Calculated properties

| Crystal | Space group | measured | Theory | Result |
|---|---|---|---|---|
| Zn4BeS5 | I-4m2 | - | Boltzmann equation in the hybrid HSE06 | share of the lattice thermal conductivity that is tunnelling between modes at 300 K by the Boltzmann equation in HSE06 1.00 %; ratio of the best direction's lattice thermal conductivity to the worst's at 300 K by the Boltzmann equation in HSE06 1.36; lattice thermal conductivity in HSE06 at 300 K in the worst direction 15.5 W/(m K); mean width of the phonons, as a share of their frequency, at 300 K by the Boltzmann equation in HSE06 1.30 %; mean lattice thermal conductivity at 300 K by the Boltzmann equation in HSE06 19.22 W/(m K) |
| MgZn2BeO4 | I-42m | - | Boltzmann equation in the hybrid HSE06 | share of the lattice thermal conductivity that is tunnelling between modes at 300 K by the Boltzmann equation in HSE06 1.00 %; ratio of the best direction's lattice thermal conductivity to the worst's at 300 K by the Boltzmann equation in HSE06 1.17; lattice thermal conductivity in its worst direction at 300 K by the Boltzmann equation in HSE06 26.70 W/(m K); mean width of the phonons, as a share of their frequency, at 300 K by the Boltzmann equation in HSE06 0.70 %; mean lattice thermal conductivity in HSE06 at 300 K 29.75 W/(m K) |
| BaTb2O4 | Pnma | - | Boltzmann equation in the hybrid HSE06 | share of the lattice thermal conductivity that is tunnelling between modes at 300 K by the Boltzmann equation in HSE06 8.31 %; ratio of the best direction's lattice thermal conductivity to the worst's at 300 K by the Boltzmann equation in HSE06 2.47; lattice thermal conductivity in its worst direction at 300 K by the Boltzmann equation in HSE06 3.16 W/(m K); mean width of the phonons, as a share of their frequency, at 300 K by the Boltzmann equation in HSE06 2.61 %; mean lattice thermal conductivity in HSE06 at 300 K 4.9 W/(m K) |
| Ni2V4O9 | Cc | - | Boltzmann equation in the hybrid HSE06 | share of the lattice thermal conductivity that is tunnelling between modes at 300 K by the Boltzmann equation in HSE06 8.16 %; mean width of the phonons, as a share of their frequency, in HSE06 at 300 K 1.6 % |
| Al2SiTe | I-42d | - | Boltzmann equation in the hybrid HSE06 | share of the lattice thermal conductivity that is tunnelling between modes at 300 K by the Boltzmann equation in HSE06 0.67 %; ratio of the best direction's lattice thermal conductivity to the worst's at 300 K by the Boltzmann equation in HSE06 1.10; lattice thermal conductivity in its worst direction at 300 K by the Boltzmann equation in HSE06 15.06 W/(m K); mean width of the phonons, as a share of their frequency, at 300 K by the Boltzmann equation in HSE06 0.67 %; mean lattice thermal conductivity at 300 K by the Boltzmann equation in HSE06 16.02 W/(m K); mean lattice thermal conductivity in HSE06 at 300 K in grains of 20 nm 2.85 W/(m K) |
| BaCrTeO6 | C2 | - | Boltzmann equation in the hybrid HSE06 | share of the lattice thermal conductivity that is tunnelling between modes at 300 K by the Boltzmann equation in HSE06 10.25 %; mean width of the phonons, as a share of their frequency, at 300 K by the Boltzmann equation in HSE06 3.38 % |
| In2SnS | I-42d | - | Boltzmann equation in the hybrid HSE06 | share of the lattice thermal conductivity that is tunnelling between modes at 300 K by the Boltzmann equation in HSE06 3.00 %; ratio of the best direction's lattice thermal conductivity to the worst's at 300 K by the Boltzmann equation in HSE06 1.13; lattice thermal conductivity in its worst direction at 300 K by the Boltzmann equation in HSE06 3.51 W/(m K); mean width of the phonons, as a share of their frequency, at 300 K by the Boltzmann equation in HSE06 2.10 %; mean lattice thermal conductivity in HSE06 at 300 K 3.8 W/(m K) |
| CaMgGeO4 olivine | - | - | Boltzmann equation in the hybrid HSE06 | share of the lattice thermal conductivity that is tunnelling between modes at 300 K by the Boltzmann equation in HSE06 6.36 %; ratio of the best direction's lattice thermal conductivity to the worst's at 300 K by the Boltzmann equation in HSE06 1.54; lattice thermal conductivity in its worst direction at 300 K by the Boltzmann equation in HSE06 4.53 W/(m K); mean width of the phonons, as a share of their frequency, in HSE06 at 300 K 1.8 %; mean lattice thermal conductivity in HSE06 at 300 K 6.01 W/(m K) |
| Mg2OS | Pmmn | - | Boltzmann equation in the hybrid HSE06 | share of the lattice thermal conductivity that is tunnelling between modes at 300 K by the Boltzmann equation in HSE06 5.07 %; ratio of the best direction's lattice thermal conductivity to the worst's at 300 K by the Boltzmann equation in HSE06 1.89; lattice thermal conductivity in its worst direction at 300 K by the Boltzmann equation in HSE06 5.87 W/(m K); mean width of the phonons, as a share of their frequency, at 300 K by the Boltzmann equation in HSE06 1.86 %; mean lattice thermal conductivity in HSE06 at 300 K 8.2 W/(m K) |
| CdZn2S3 | Cc | - | Boltzmann equation in the hybrid HSE06 | share of the lattice thermal conductivity that is tunnelling between modes at 300 K by the Boltzmann equation in HSE06 1.00 %; ratio of the best direction's lattice thermal conductivity to the worst's at 300 K by the Boltzmann equation in HSE06 1.12; lattice thermal conductivity in HSE06 at 300 K in the worst direction 11.3 W/(m K); mean width of the phonons, as a share of their frequency, at 300 K by the Boltzmann equation in HSE06 1.50 %; mean lattice thermal conductivity at 300 K by the Boltzmann equation in HSE06 11.98 W/(m K) |
| Al4TiO8 | C2/m | - | Boltzmann equation in the hybrid HSE06 | share of the lattice thermal conductivity that is tunnelling between modes at 300 K by the Boltzmann equation in HSE06 3.61 %; ratio of the best direction's lattice thermal conductivity to the worst's at 300 K by the Boltzmann equation in HSE06 2.76; lattice thermal conductivity in its worst direction at 300 K by the Boltzmann equation in HSE06 11.13 W/(m K); mean width of the phonons, as a share of their frequency, in HSE06 at 300 K 1.3 %; mean lattice thermal conductivity at 300 K by the Boltzmann equation in HSE06 19.04 W/(m K) |
| LiSnP | R-3m | - | Boltzmann equation in the hybrid HSE06 | share of the lattice thermal conductivity that is tunnelling between modes at 300 K by the Boltzmann equation in HSE06 3.82 %; mean width of the phonons, as a share of their frequency, at 300 K by the Boltzmann equation in HSE06 2.71 % |
| La2InN | Cmcm | - | Boltzmann equation in the hybrid HSE06 | share of the lattice thermal conductivity that is tunnelling between modes at 300 K by the Boltzmann equation in HSE06 4.60 %; mean width of the phonons, as a share of their frequency, at 300 K by the Boltzmann equation in HSE06 3.58 % |
| Sr3Ga3Ge2TaO14 | P321 | - | Boltzmann equation in the hybrid HSE06 | share of the lattice thermal conductivity that is tunnelling between modes at 300 K by the Boltzmann equation in HSE06 32.08 %; ratio of the lattice thermal conductivity in HSE06 at 300 K in the best direction to that in the worst 1.48; lattice thermal conductivity in HSE06 at 300 K in the worst direction 1.30 W/(m K); mean width of the phonons, as a share of their frequency, in HSE06 at 300 K 3.3 %; mean lattice thermal conductivity at 300 K by the Boltzmann equation in HSE06 1.51 W/(m K) |
| thorium brannerite (ThTi2O6) | - | - | Boltzmann equation in the hybrid HSE06 | share of the lattice thermal conductivity that is tunnelling between modes at 300 K by the Boltzmann equation in HSE06 18.84 %; mean width of the phonons, as a share of their frequency, at 300 K by the Boltzmann equation in HSE06 7.78 %; mean lattice thermal conductivity in HSE06 at 300 K 3.21 W/(m K) |
| CuV2O6 | P-1 | - | Boltzmann equation in the hybrid HSE06 | share of the lattice thermal conductivity that is tunnelling between modes at 300 K by the Boltzmann equation in HSE06 10.24 %; mean width of the phonons, as a share of their frequency, at 300 K by the Boltzmann equation in HSE06 3.15 % |
| Mg2B2O5 | P-1 | - | Boltzmann equation in the hybrid HSE06 | share of the lattice thermal conductivity that is tunnelling between modes at 300 K by the Boltzmann equation in HSE06 6.04 %; ratio of the best direction's lattice thermal conductivity to the worst's at 300 K by the Boltzmann equation in HSE06 1.49; lattice thermal conductivity in HSE06 at 300 K in the worst direction 7.45 W/(m K); mean width of the phonons, as a share of their frequency, at 300 K by the Boltzmann equation in HSE06 1.49 %; mean lattice thermal conductivity at 300 K by the Boltzmann equation in HSE06 9.47 W/(m K) |
| Ta2O5 | Pmmn | Ta2O5 (phase not stated): thermal conductivity 0.2 W/(m K) (thin film coating, photothermal displacement) | Boltzmann equation in the hybrid HSE06 | share of the lattice thermal conductivity that is tunnelling between modes at 300 K by the Boltzmann equation in HSE06 3.81 %; ratio of the best direction's lattice thermal conductivity to the worst's at 300 K by the Boltzmann equation in HSE06 3.23; lattice thermal conductivity in its worst direction at 300 K by the Boltzmann equation in HSE06 5.89 W/(m K); mean width of the phonons, as a share of their frequency, at 300 K by the Boltzmann equation in HSE06 2.32 %; mean lattice thermal conductivity in HSE06 at 300 K 12.2 W/(m K) |
| LaCoPO | P4/nmm | - | Boltzmann equation in the hybrid HSE06 | share of the lattice thermal conductivity that is tunnelling between modes at 300 K by the Boltzmann equation in HSE06 0.70 %; mean width of the phonons, as a share of their frequency, at 300 K by the Boltzmann equation in HSE06 0.92 % |
| Mg2AlCr3S8 | R-3m | - | Boltzmann equation in the hybrid HSE06 | share of the lattice thermal conductivity that is tunnelling between modes at 300 K by the Boltzmann equation in HSE06 1.53 %; mean width of the phonons, as a share of their frequency, at 300 K by the Boltzmann equation in HSE06 0.55 % |
| Be2PN3 | Cmc21 | - | Boltzmann equation in the hybrid HSE06 | share of the lattice thermal conductivity that is tunnelling between modes at 300 K by the Boltzmann equation in HSE06 0.16 %; ratio of the best direction's lattice thermal conductivity to the worst's at 300 K by the Boltzmann equation in HSE06 1.40; lattice thermal conductivity in its worst direction at 300 K by the Boltzmann equation in HSE06 102.76 W/(m K); mean width of the phonons, as a share of their frequency, at 300 K by the Boltzmann equation in HSE06 0.20 %; mean lattice thermal conductivity in HSE06 at 300 K 121.4 W/(m K) |
| Ag2ZrTe3 | C2/m | - | Boltzmann equation in the hybrid HSE06 | share of the lattice thermal conductivity that is tunnelling between modes at 300 K by the Boltzmann equation in HSE06 12.91 %; ratio of the best direction's lattice thermal conductivity to the worst's at 300 K by the Boltzmann equation in HSE06 1.75; lattice thermal conductivity in its worst direction at 300 K by the Boltzmann equation in HSE06 0.60 W/(m K); mean width of the phonons, as a share of their frequency, at 300 K by the Boltzmann equation in HSE06 5.11 %; mean lattice thermal conductivity in HSE06 at 300 K 0.857 W/(m K) |
| MgAl2GeN4 | I-42m | - | Boltzmann equation in the hybrid HSE06 | share of the lattice thermal conductivity that is tunnelling between modes at 300 K by the Boltzmann equation in HSE06 0.24 %; ratio of the best direction's lattice thermal conductivity to the worst's at 300 K by the Boltzmann equation in HSE06 1.04; lattice thermal conductivity in its worst direction at 300 K by the Boltzmann equation in HSE06 90.48 W/(m K); mean width of the phonons, as a share of their frequency, in HSE06 at 300 K 0.3 %; mean lattice thermal conductivity at 300 K by the Boltzmann equation in HSE06 92.92 W/(m K) |
| BeZnSi2As4 | I-42m | - | Boltzmann equation in the hybrid HSE06 | share of the lattice thermal conductivity that is tunnelling between modes at 300 K by the Boltzmann equation in HSE06 0.00 %; ratio of the best direction's lattice thermal conductivity to the worst's at 300 K by the Boltzmann equation in HSE06 1.25; lattice thermal conductivity in its worst direction at 300 K by the Boltzmann equation in HSE06 36.56 W/(m K); mean width of the phonons, as a share of their frequency, at 300 K by the Boltzmann equation in HSE06 0.30 %; mean lattice thermal conductivity in HSE06 at 300 K 42.55 W/(m K) |